DFT results

## Co3Al2Si [P4/mmm], (110)-oriented surface, 3.9 Å film
HISS results
total magnetic moment per atom: 0.75 μB/atom

## TiSbTe [Immm], (001) surface, 12.9 Å film
PBEsol results
electronic density of states near the Fermi level (within about 0.2 eV): 0.681 states/eV per atom

## In5SbP2S3 [Pmm2]
HSE06 results
density ρ: 4.521 g/cm^3
average distance from each atom to its closest neighbor: 2.509 angstrom
unit-cell edge length a: 4.188 angstrom
b-axis lattice constant: 12.39 angstrom
cell parameter along the c axis: 6.043 angstrom
mean separation ⟨d⟩ between antimony and its 4 closest neighbors: 2.770 angstrom

## HPN2 [P212121], V_N^0 (3-fold site), 32-atom cell
HSE06 results
computed max. energy gap near EF: 2.242 eV
computed energy gap between occupied and unoccupied states: 2.106 eV
total spin moment ms of the cell: 1 μ_B
largest single-site spin moment (m_max): 0.151 μ_B

## Ta2NbSbO10 [Cm]
r²SCAN results
unit-cell edge length a: 7.714 angstrom
b-axis lattice constant: 7.676 angstrom
cell parameter along the c axis: 6.830 angstrom
∠(a, c) of the conventional cell: 107.4 deg

## FeRh2Al8 [Immm], (001)-oriented surface, 16.0 Å film
r2SCAN+rVV10 results
remark: not the ground state
electronic density of states near the Fermi level (within about 0.2 eV): 0.269 states/eV per atom
spin polarization near the Fermi level: 28.46 %
largest single-site spin moment (m_max): 1.691 μ_B

## CaLa2Ru [C2/m], (100)-oriented surface, 12.6 Å film
HSE06 results
work function Φ: 2.66 eV

## CrRh3 [Pm-3m], (311)-oriented surface, 5.6 Å film
r²SCAN results
remark: doubtful
total magnetic moment per atom: 0.42 μB/atom

## ordered LaAs0.5Sb0.5 [P63/mmc], (11-20)-oriented surface, 6.6 Å film
r²SCAN results
average distance from each atom to its closest neighbor: 3.012 angstrom
film thickness measured between the outermost atomic centers: 4.600 angstrom
shortest nearest-neighbor distance: 2.928 angstrom

## La2HfRuAs2O2 [P-4m2]
optB88-vdW results
electronic density of states near the Fermi level (within about 0.4 eV): 0.277 states/eV per atom

## TiCu3 [P63/mmc]
r²SCAN results
formation energy per atom: -0.02 eV per atom

## FePt2Ni [I-4m2], (100) surface, 7.4 Å film
LDA results
electronic density of states near the Fermi level (within about 0.2 eV): 1.268 states/eV per atom
spin polarization near the Fermi level: -44.99 %
largest single-site spin moment (m_max): 3.048 μ_B

## LuAgSn [P63mc]
PBEsol results
formation energy per atom: -0.57 eV per atom

## SrIr2In2 [P4/nmm], (100)-oriented surface, 4.5 Å film
TASK results
work function Φ: 2.70 eV

## Sr2Cu [I4/mmm], (101)-oriented surface, 11.0 Å film
PBEsol results
electronic density of states near the Fermi level (within about 0.2 eV): 0.860 states/eV per atom

## Y3Pd2Sn3 [P-62m], (10-10)-oriented surface, 19.6 Å film
r2SCAN+SOC results
computed electronic band gap: 0.00 eV

## LaRhAl4Si2 [P4/mmm], C_i^0, 32-atom cell
optB88-vdW results
electronic density of states near the Fermi level (within about 0.4 eV): 0.278 states/eV per atom

## BaCa2MgSi2O8 [P-3], Fe substituting for Si, 1 in 6
r2SCAN+rVV10 results
remark: doubtful: it includes the strain energy of another functional's geometry
energy of substitution: 6.45 eV

## LaPdGaAl [R3m], (11-20)-oriented surface, 6.4 Å film
LDA results
remark: doubtful: it includes the strain energy of another functional's geometry
surface energy: 1.41 J/m2

## Pd6AuZn2 [Fmmm]
PBEsol results
elastic Debye temperature θD: 280.1 K

## TaNb5C3 [R3]
HSE06 results
electronic density of states near the Fermi level (within about 0.4 eV): 0.263 states/eV per atom

## Pd3ZnO6 [Cmmm], neutral Pd vacancy (6-fold site), 40-atom cell
HSE06 results
remark: doubtful
computed max. energy gap near EF: 0.500 eV

## NbW2MoTe8 [P3m1]
r2SCAN+rVV10 results
electronic density of states near the Fermi level (within about 0.4 eV): 0.299 states/eV per atom

## NbMoNi2Al4 [P-4m2]
r²SCAN results
electronic density of states near the Fermi level (within about 0.4 eV): 0.815 states/eV per atom

## ordered InP0.375Sb0.625 [Cm]
PET-MAD-S 1.6+D3(BJ) (machine-learned potential) results
formation energy per atom: -0.22 eV per atom

## SrO2 [Immm], (001) surface, 9.7 Å film
PBEsol+D3(BJ) results
remark: doubtful: it includes the strain energy of another functional's geometry
surface energy: 0.93 J/m2

## ordered In0.6Ga0.4Sb [I-4m2], (100)-oriented surface, 4.5 Å film
optPBE-vdW results
computed smallest direct gap: 0.676 eV

## ordered W0.75Mo0.25Si2 [Cmmm], V_W^0 (site 1 of 2), 24-atom cell
r²SCAN results
electronic density of states near the Fermi level (within about 0.4 eV): 0.185 states/eV per atom

## Ni2In2Bi [P3m1]
r²SCAN results
unit-cell edge length a: 4.435 angstrom
cell parameter along the c axis: 5.625 angstrom

## WPt2Cu [P4/mmm]
PBEsol results
formation energy per atom: -0.28 eV per atom

## Mg4Ag3In [P4/mmm], V_In^0, 64-atom cell
MS-PBEl results
electronic density of states near the Fermi level (within about 0.4 eV): 0.269 states/eV per atom

## AgAl [Fd-3m], Zn substituting for Al, 1 in 16
AM05 results
electronic density of states near the Fermi level (within about 0.4 eV): 0.357 states/eV per atom